DFT results

Within rev-vdW-DF2, Ir(CH2CHCHCH2)Cp adsorbed on Ir(111) precovered with 1.9 (Cp) per nm² (surface cell area 1.61 nm²) (remark: the layer has a lower arrangement that the search missed) is found to have a longest Ir-C bond length within the adsorbate of 2.29 Å and a longest C-C bond length within the adsorbate of 1.44 Å.